(101) surface of α-cristobalite SiO2 with a single-silanol density of 4.9 nm⁻², C atom (in C5H7NiO2; bonded to 3 H and C; one of 2 alike) of the adsorbed product of the step O-H* + Ni(acac)2 → O-Ni(acac)* + Hacac, coverage = 0.61/nm2 by PBEsol ΔSCF on r2SCAN+rVV10 geometries (remark: not checked against measurements; the product may have lower forms) -> core-level C 1s binding-energy shift (relative to C bonded to 3 H and C in gaseous Ni(acac)2) 0.18 eV
clean Mo(110) surface, C atom (bonded to H, 2 C and Ru; one of 4 alike) of intact adsorbed tricarbonyl(1,3-cyclohexadiene)ruthenium, coverage = 0.89/nm2 by RPBE ΔSCF on r2SCAN+rVV10 geometries (remark: not checked against measurements; a charge-transfer final state, so the main line may lie higher) -> core-level C 1s binding-energy shift (relative to C bonded to H, 2 C and Ru in gaseous Ru(chd)(CO)3, a mean over 4 such atoms, after adding the adsorbate-free surface's work function) -1.91 eV
4H-SiC, Be dopant on a C site (BeC), 4H polytype, charge +4, on the C site with 4 Si at 1.89 Å, atom: C with 1 Be at 1.83 Å and 4 Si at 1.86 to 2.00 Å, 1.8 Å from the defect by HSE06 ΔSCF on r2SCAN geometries (remark: such values missed their lab check) -> carbon 1s core-electron binding energy minus its value at the same site in the defect-free lattice 2.46 eV, C 1s BE shift referenced to the mean over C sites in the pristine host 2.44 eV
clean Pt(111) surface, C atom (in C2H6N; bonded to 3 H and N; one of 2 alike) of the adsorbed product of the step Hf(NMe2)4 → Hf(NMe2)3* + NMe2*, coverage = 0.94/nm2 by PBEsol ΔSCF on r2SCAN+rVV10 geometries (remark: not checked against measurements; the program warned about the relaxation's electronic state; the product may have lower forms) -> core-level C 1s binding-energy shift (relative to C bonded to 3 H and N in gaseous Hf(NMe2)4, a mean over 8 such atoms, after adding the adsorbate-free surface's work function) -0.24 eV
bare W(110), C atom (bonded to 2 H, N and C) of intact adsorbed BuNH2, coverage 0.88 per nm² by RPBE ΔSCF on r2SCAN+rVV10 geometries (remark: not checked against measurements) -> core-level C 1s binding-energy shift (relative to C bonded to 2 H, N and C in gaseous BuNH2, after adding the adsorbate-free surface's work function) -0.57 eV
bixbyite In2O3(111) fluorinated to 3.4 bridge-bonded F atoms nm⁻², C atom (in C5H7O2; bonded to 3 H and C; one of 2 alike) of reacted acetylacetone (enol) (split into C5H7O2 (on In) and H (on O)), coverage = 0.56/nm2 by r2SCAN ΔSCF on r2SCAN+rVV10 geometries (remark: not checked against measurements; other products may be lower) -> carbon 1s core-level shift relative to C bonded to 3 H and C in acetylacetone vapour, averaged over 2 such atoms -0.82 eV, initial-state part of the C 1s shift (relative to C bonded to 3 H and C in gaseous Hacac, a mean over 2 such atoms) 0.35 eV, final-state (screening) part of the C 1s shift (relative to C bonded to 3 H and C in gaseous Hacac, a mean over 2 such atoms) -1.17 eV
monoclinic HfO2 (-111) surface after fluorination (18.3 × 10¹⁴ F atoms/cm²), C atom (bonded to 3 H and C; C-C 1.50 Å) of intact adsorbed Si(OEt)4, coverage = 0.76/nm2 by r2SCAN ΔSCF on r2SCAN+rVV10 geometries (remark: not checked against measurements; the surface is metastable, as it has a lower form; a bond of the surface opens) -> C 1s CLS referenced to C bonded to 3 H and C in the free Si(OEt)4 molecule 0.64 eV, initial-state part of the C 1s shift (relative to C bonded to 3 H and C in gaseous Si(OEt)4) 1.37 eV, final-state (screening) part of the C 1s shift (relative to C bonded to 3 H and C in gaseous Si(OEt)4) -0.73 eV
a-Al2O3 functionalized with OH at 7.2 groups/nm², C atom (bonded to 3 H and C; 2.3 Å above the adsorbate-free surface's top heavy atom) of intact adsorbed Hf(NEtMe)4, coverage = 0.45/nm2 by PBEsol ΔSCF on r2SCAN+rVV10 geometries (remark: not checked against measurements; one small patch, and a learned potential made the glass; the surface is metastable, as it has a lower form; at best metastable, as a reacted form is lower) -> C 1s binding energy shift relative to C bonded to 3 H and one C in gas-phase Hf(NEtMe)4 -0.47 eV
β-Ga2O3 [C2/m], C on O's site next to Zr on Ga's site, charge -1, on the Ga site with 6 O at 1.94 to 2.08 Å and the O site with 4 Ga at 1.87 to 2.08 Å, atom: C with 3 Ga at 1.86 to 1.98 Å and 1 Zr at 2.10 Å, part of the defect by HSE06 ΔSCF on r2SCAN geometries (remark: such values missed their lab check) -> C 1s core-level binding energy shift relative to interstitial C in charge state +4 -12.24 eV
clean Co(0001) surface, C atom (in CH2O; bonded to 2 H and O, and to Co of the surface) of the adsorbed product of the step OMe* → H2C=O* + H* (earlier: OMe is adsorbed alone), coverage = 1.19/nm2 by PBEsol ΔSCF on r2SCAN+rVV10 geometries (remark: not checked against measurements; the product may have lower forms) -> core-level C 1s binding-energy shift (relative to C bonded to 3 H and O in gaseous MeOH, after adding the adsorbate-free surface's work function) -2.69 eV
bare AlN(10-10) surface, C atom (in C3H8N; bonded to 3 H and N) of reacted Hf(NEtMe)4 (split into C9H24HfN3 (on Al and N) and C3H8N (on Al)), coverage = 0.59/nm2 by r2SCAN ΔSCF on r2SCAN+rVV10 geometries (remark: not checked against measurements; other products may be lower) -> core-level C 1s binding-energy shift relative to C bonded to 3 H and N in gaseous Hf(NEtMe)4, a mean over 4 such atoms -0.47 eV, initial-state effect on the C 1s CLBE shift, referenced to C bonded to 3 H and N in Hf(NEtMe)4 vapor, mean over 4 such atoms 0.80 eV, ΔE_FS(C 1s) vs. ⟨C(3 H, N)⟩ over 4 atoms in Hf(NEtMe)4(g) -1.27 eV
NH2- and NH-covered beta-phase Si3N4(0001) (6.0 and 6.0 per nm², respectively), C atom (in C5H7O2, which has no bond to the surface; bonded to 3 H and C; one of 2 alike) of reacted acetylacetone (enol) (split into C5H7O2 (with no bond to the surface) and H (on N)), coverage = 0.67/nm2 by r2SCAN ΔSCF on r2SCAN+rVV10 geometries (remark: not checked against measurements; other products may be lower) -> carbon 1s core-level shift relative to C bonded to 3 H and C in acetylacetone vapour, averaged over 2 such atoms -2.12 eV, initial-state part of the C 1s shift (relative to C bonded to 3 H and C in gaseous Hacac, a mean over 2 such atoms) -1.21 eV, final-state (screening) part of the C 1s shift (relative to C bonded to 3 H and C in gaseous Hacac, a mean over 2 such atoms) -0.91 eV
hydroxylated (0001) surface of wurtzite ZnO with 5.6 bridging OH groups per nm², C atom (in C2H5; bonded to 3 H and C) of reacted ZnEt2 (split into C2H5Zn (on O) and C2H5 (on Zn)), coverage = 0.92/nm2 by HSE06 ΔSCF on r2SCAN+rVV10 geometries (remark: not checked against measurements; the slab has an unscreened polarization field; other products may be lower) -> C 1s chemical shift with respect to C bonded to 3 H and C in diethylzinc vapor -2.70 eV
H-covered Ru(0001) (θ = 1 ML, fcc sites), C atom (in C8H23N2Si; bonded to 3 H and C; 3.9 Å above the adsorbate-free surface's top heavy atom; one of 2 alike) of reacted SiH2(NEt2)2 (turned into C8H23N2Si (with H from the slab, on Ru)), coverage = 0.63/nm2 by RPBE ΔSCF on r2SCAN+rVV10 geometries (remark: not checked against measurements; other products may be lower; the hole is probably overscreened in this small cell) -> core-level C 1s binding-energy shift (relative to C bonded to 3 H and C in gaseous SiH2(NEt2)2, after adding the adsorbate-free surface's work function) -0.38 eV
clean (001) face of TiSi2 in the C54 structure, C atom (in C2H6N; bonded to 3 H and N; one of 2 alike) of reacted ZrCp(NMe2)3 (split into C9H17N2Zr (on Si and Ti) and C2H6N (on Ti)), coverage = 0.64/nm2 by r2SCAN ΔSCF on r2SCAN+rVV10 geometries (remark: not checked against measurements; the thin slab distorts; the surface is metastable, as it has a lower form; other products may be lower) -> C 1s BE shift (adsorbate-free surface WF added, ref. C bonded to 3 H and N in ZrCp(NMe2)3 gas) -1.65 eV, initial-state part of the C 1s shift (relative to C bonded to 3 H and N in gaseous ZrCp(NMe2)3, after adding the adsorbate-free surface's work function) 0.41 eV, final-state (screening) part of the C 1s shift (relative to C bonded to 3 H and N in gaseous ZrCp(NMe2)3, after adding the adsorbate-free surface's work function) -2.06 eV
bare amorphous InGaZnO4, C atom (in a molecule with no bond to the surface; bonded to 3 H and Si; C-Si 1.86 Å; one of 3 alike) of intact adsorbed SiMe4, coverage 0.86 per nm² by HSE06 ΔSCF on r2SCAN+rVV10 geometries (remark: not checked against measurements; one small patch, and a learned potential made the glass) -> core-level C 1s binding-energy shift (relative to C bonded to 3 H and Si in gaseous SiMe4) 0.45 eV
clean NiSi(010) (Pnma setting, b the shortest axis), C atom (bonded to 3 H and Al) of intact adsorbed AlMe2(OiPr), coverage = 0.44/nm2 by r2SCAN ΔSCF on r2SCAN+rVV10 geometries (remark: not checked against measurements; the thin slab distorts; the surface is metastable, as it has a lower form; at best metastable, as a reacted form is lower) -> core-level C 1s binding-energy shift (relative to C bonded to 3 H and Al in gaseous AlMe2(OiPr), 1.95 Å from its heavy neighbour, after adding the adsorbate-free surface's work function) -1.47 eV, initial-state part of the C 1s shift (relative to C bonded to 3 H and Al in gaseous AlMe2(OiPr), 1.95 Å from its heavy neighbour, after adding the adsorbate-free surface's work function) 0.39 eV, final-state (screening) part of the C 1s shift (relative to C bonded to 3 H and Al in gaseous AlMe2(OiPr), 1.95 Å from its heavy neighbour, after adding the adsorbate-free surface's work function) -1.86 eV
bare monoclinic ZrO2(-111), C atom (in C12H29N3Ta; bonded to 3 H and C; C-C 1.53 Å) of reacted Ta(NtBu)(NEt2)3 (split into C12H29N3Ta (on O and Zr) and C4H10N (on Zr)), coverage 0.56 per nm² by r2SCAN ΔSCF on r2SCAN+rVV10 geometries (remark: not checked against measurements; other products may be lower) -> core-level C 1s binding-energy shift (relative to C bonded to 3 H and C in gaseous Ta(NtBu)(NEt2)3, C-C 1.53 Å) -0.11 eV, initial-state part of the C 1s shift (relative to C bonded to 3 H and C in gaseous Ta(NtBu)(NEt2)3, C-C 1.53 Å) 0.79 eV, final-state (screening) part of the C 1s shift (relative to C bonded to 3 H and C in gaseous Ta(NtBu)(NEt2)3, C-C 1.53 Å) -0.90 eV
pristine (110) facet of rutile-type TiO2, C atom (in C2H6Al; bonded to 3 H and Al; C-Al 1.98 Å) of the adsorbed product of the step AlMe3 → AlMe2* + Me*, coverage = 0.87/nm2 by HSE06 ΔSCF on r2SCAN+rVV10 geometries (remark: not checked against measurements; the product may have lower forms) -> C 1s core-electron binding energy shift (ΔCEBE) relative to C attached to 3 H and Al in an isolated Al(CH3)3 molecule -0.70 eV
model 2 of SiO2 on polar 4H-SiC surfaces, C atom (bonded to 1 H at 1.09 Å, 1 C at 1.68 Å and 2 Si at 1.86 Å; 0.5 Å from the defect's centre; 0.1 Å into the amorphous SiO2 from the interface at the Si face (0001) of 4H-SiC) at a C dangling bond (backed by three Si, a C adatom over a second-layer C) with added H (charge +2; 0.5 Å into the amorphous SiO2 from the interface at the Si face (0001) of 4H-SiC) in a stack by HSE06 ΔSCF (remark: atoms' shifts narrowly missed their lab check; one small model of the interface; the defect has rebonded away from its first site) -> change in the same atom's C 1s binding energy on introducing the defect 2.40 eV